Calculated properties

r²SCAN run on carbon (C) in Fd-3m, pair made of substitutional nitrogen and the vacancy, charge -2, nearly C3v symmetry, atom: the defect's N, with 3 C as neighbours finished: on-site force constant along the stiffest axis (all other atoms fixed) = 45.9 eV/Å², on-site IFC (intermediate axis, other atoms fixed) = 45.6 eV/Å², lowest eigenvalue of the single-atom Hessian (all other atoms frozen) = 22.3 eV/Å²
r²SCAN run on 4H-silicon carbide, pair made of a magnesium-for-silicon substitution and a titanium-for-silicon substitution, 4H polytype, charge 0, C1 symmetry, atom: the defect's Mg, with 4 C as neighbours (remark: the ground state's spin is unsure) finished: on-site force constant along the stiffest axis (all other atoms fixed) = 13.8 eV/Å², on-site IFC (intermediate axis, other atoms fixed) = 10.1 eV/Å², lowest eigenvalue of the single-atom Hessian (all other atoms frozen) = 8.59 eV/Å²